crystal; symmetry; system; functional; remark; result; experiment
Li2ZrMoO4; P-6m2, #187; under biaxial strain of -1.5% in the (0001) plane; MACE-MPA-0 (machine-learned potential); -; "energy relative to the unstrained cell 4.984 meV/atom; mean in-plane stress, positive in tension -4.987 GPa"; -
Cs2PbSe3; C2/m, #12; same cell size and shape as Cs2SnSe3; r2SCAN meta-GGA; doubtful; mean electron effective mass 1.82 electron masses; -
Ba2CuMoSe6; I4/m, #87; -; DFT (PBEsol); -; "spin polarisation near the Fermi level 81.12 %; largest spin moment on one atom 1.064 μB"; -
In2TeSe; R3m, #160; -; PET-MAD-S 1.6+D3(BJ) (machine-learned potential); -; lowest optical phonon at the zone centre (negative if imaginary) 35.10 cm⁻¹; -
In2NBr; R3m; at 4 GPa; DFT (PBEsol); -; theoretical band gap 0.35 eV; -
ScInO3; R-3, #148; -; DFT-LDA; -; "elastic constant C33 246.6 GPa; elastic constant C44 77.05 GPa; Poisson's ratio (Hill average) 0.324; longitudinal speed of sound in a polycrystal 7.063 km/s; transverse speed of sound in a polycrystal 3.602 km/s; elastic Debye temperature 528.2 K"; -
CuAu-ordered Ga2PAs; -; under biaxial strain of +1% in the (001) plane; HSE06@PBE; -; theoretical smallest direct gap 1.431 eV; GaP0.5As0.5 (alloy, F-43m): smallest direct gap = 2.04 eV (polycrystal, 1e+17 carriers per cm³, 300 K, electroreflectance)
CoCuIn; P3m1, #156; -; r2SCAN meta-GGA; -; density of states within about 0.2 eV of the Fermi level 0.700 states/eV per atom; -